Simulation summary

At the MACE-MPA-0 (machine-learned potential) level, Sr2HfSnS6 (P-3m1, #164) shows an elastic constant C11 of 46.61 GPa, an elastic constant C12 of 58.12 GPa, an elastic constant C13 of 10.95 GPa, an elastic constant C33 of 92.36 GPa and an elastic constant C44 of -31.01 GPa.
According to SevenNet-0 (machine-learned potential), LaYO3 (P3m1, #156) has an elastic constant C11 of 194.4 GPa, an elastic constant C12 of 133.4 GPa, an elastic constant C13 of 79.68 GPa, an elastic constant C33 of 146.0 GPa and an elastic constant C44 of 54.48 GPa.
According to EAM (force field), NiPd (Pm-3m, #221) (at 1.5 gigapascals) has an elastic constant C11 of 130.4 GPa, an elastic constant C12 of 149.8 GPa and an elastic constant C44 of 87.47 GPa.
According to PBEsol, Fe3AlGe (Pm-3m, #221) (remark: doubtful: the cell is unstable against strain in DFT) has an elastic constant C11 of 300.2 GPa, an elastic constant C12 of 8.69 GPa and an elastic constant C44 of -15.59 GPa.
At the PET-OMat-S (machine-learned potential) level, Ag3Au3Sn2 (R3m, #160) shows an elastic constant C11 of 101.7 GPa, an elastic constant C12 of 78.31 GPa, an elastic constant C13 of 65.86 GPa, an elastic constant C33 of 113.7 GPa and an elastic constant C44 of 1.55 GPa.
According to MACE-MPA-0 (machine-learned potential), PtSi (P2_13, #198) (remark: doubtful: the cell is unstable against strain in DFT) has an elastic constant C11 of 88.53 GPa, an elastic constant C12 of 180.6 GPa and an elastic constant C44 of -4.30 GPa.
According to PET-OMat-S (machine-learned potential), RuPdGe (P4/nmm, #129) has an elastic constant C11 of 189.3 GPa, an elastic constant C12 of 128.6 GPa, an elastic constant C13 of 150.7 GPa, an elastic constant C33 of 255.2 GPa and an elastic constant C44 of -18.18 GPa.
At the MACE-MPA-0 (machine-learned potential) level, Sr3SiSe (P3m1, #156) shows an elastic constant C11 of 42.25 GPa, an elastic constant C12 of 30.50 GPa, an elastic constant C13 of 6.33 GPa, an elastic constant C33 of 24.97 GPa and an elastic constant C44 of -23.43 GPa.
According to LDA, B2 RuNb (Pm-3m, #221) (remark: doubtful: the cell is unstable against strain in DFT) has an elastic constant C11 of 167.1 GPa, an elastic constant C12 of 318.0 GPa and an elastic constant C44 of 75.90 GPa.
According to MACE-MPA-0 (machine-learned potential), Cs2SrSiO4 (P-3m1, #164) has an elastic constant C11 of 64.69 GPa, an elastic constant C12 of 107.3 GPa, an elastic constant C13 of 24.18 GPa, an elastic constant C33 of 13.59 GPa and an elastic constant C44 of 10.81 GPa.
At the LDA level, SnTe (Fm-3m, #225) (fixed GeTe cell) shows an elastic constant C11 of 278.6 GPa, an elastic constant C12 of 19.90 GPa, an elastic constant C44 of -1.15 GPa, a shear modulus (Hill average) of 30.55 GPa, a Young's modulus (Hill average) of 83.05 GPa and a Poisson's ratio (Hill average) of 0.359.
According to PBE, Hf2As2S (P-3m1, #164) has an elastic constant C11 of 108.3 GPa, an elastic constant C12 of 25.35 GPa, an elastic constant C13 of 1.37 GPa, an elastic constant C33 of 9.47 GPa and an elastic constant C44 of -3.88 GPa.
According to PET-MAD-S 1.6 (machine-learned potential), PbSnBi2 (P-6m2) has an elastic constant C11 of 47.74 GPa, an elastic constant C12 of 58.94 GPa, an elastic constant C13 of 10.08 GPa, an elastic constant C33 of 93.80 GPa and an elastic constant C44 of 6.30 GPa.
According to MACE-MPA-0 (machine-learned potential), Ag2In2SnSb (P-4m2, #115) has an elastic constant C11 of 53.97 GPa, an elastic constant C12 of 44.46 GPa, an elastic constant C13 of 36.15 GPa, an elastic constant C33 of 63.24 GPa and an elastic constant C44 of -20.96 GPa.
At the PBE level, BaZn2CTe (P3m1) (on the lattice of BaCd2CTe) shows an elastic constant C11 of -55.74 GPa, an elastic constant C12 of 102.3 GPa, an elastic constant C13 of 8.07 GPa, an elastic constant C33 of 50.94 GPa and an elastic constant C44 of 11.53 GPa.
At the MACE-MPA-0+D3(BJ) (machine-learned potential) level, ZnPb3O4 (I4mm, #107) shows an elastic constant C11 of 141.7 GPa, an elastic constant C12 of 18.38 GPa, an elastic constant C13 of 24.80 GPa, an elastic constant C33 of 30.29 GPa and an elastic constant C44 of 14.61 GPa.